[PBEsol] tetragonal Ni2Al5 (I4/mmm): lattice constant a = 2.817 Å, lattice constant c = 24.15 Å, density = 4.373 g/cm³, mean distance to the nearest neighbour = 2.568 Å, shortest distance from Al to its first shell of neighbours = 2.458 Å, longest distance from Al to its first shell of neighbours = 2.888 Å
[PBEsol] trigonal GeSi3C3Sn (P3m1), -1% uniaxial strain along [1-100]: lattice constant a = 3.328 Å, density = 4.672 g/cm³, mean distance to the nearest neighbour = 1.961 Å
[PBE] monoclinic SnGe5 (C2/m), -0.5% biaxial strain in the (001) plane: lattice constant a = 13.79 Å, lattice constant b = 4.164 Å, lattice constant c = 11.85 Å, density = 5.193 g/cm³, mean distance to the nearest neighbour = 2.517 Å, shortest distance from Sn to its first shell of neighbours = 2.642 Å
[PBE] monoclinic Sc2TiSiO7 (Cm): lattice constant a = 6.465 Å, lattice constant b = 8.772 Å, lattice constant c = 5.002 Å, density = 3.326 g/cm³, mean distance to the nearest neighbour = 1.790 Å, β of the conventional cell = 102.1 °